According to optB88-vdW//rev-vdW-DF2, the reaction H2* + Cl* → HCl* + H* on Si-terminated MnP-type RhSi(011) (axes b < a < c) precovered with 8.8 Cl per nm² (supercell area of 1.58 nm²) (remark: the same calculation in rev-vdW-DF2 missed its lab check on clean surfaces' barriers; it binds differently on the clean surface) has a transition-state destabilization relative to the clean surface, both energies referenced to the gas (positive = less stable) of 0.55 eV. At the r2SCAN level, H at the Σ5 (210)[001] symmetric tilt grain boundary in bcc W (interstitial, 1.11 solute atoms per nm²) shows a smallest distance between an hydrogen atom and any tungsten atom of 1.96 angstrom, a Q_Bader of solute H of -0.53 e and a Δδ_n (normal expansion, relative to clean GB) of 0.02 angstrom.